Calculated properties

According to r2SCAN meta-GGA, amorphous Si2N2O with one added Ir atom (charge 0 e, most stable site in each amorphous cell, cell-averaged) (remark: this method missed its lab check; a learned potential made the glass; the guest binds to a flaw of the glass in some cells) has a shortest Ir–X distance (X = any atom) of 1.98 Å.